DFT results

Q: What does DFT-PBE give for PtCo7Ge7Si (space group Cm) (-3% isotropic strain within the (010) plane) (remark: doubtful)?
A: The density of states within about 0.4 eV of the Fermi level is 0.632 states/eV per atom.

Q: What does DFT (LDA) give for IrRh2Al3 (space group C2/m) (-3.6% isotropic strain within the (001) plane) (remark: doubtful: the average over energy may be far from the value at the Fermi level itself, and can even change the other way)?
A: The density of states within about 0.4 eV of the Fermi level is 0.275 states/eV per atom.

Task: estimate the DFT-PBEsol result for PtSn3P2 (space group P1).
Answer: density of states within about 0.4 eV of the Fermi level 0.181 states/eV per atom

Task: estimate the PBE+D3 result for InSn2 (space group P2) (remark: doubtful).
Answer: density of states within about 0.4 eV of the Fermi level 0.553 states/eV per atom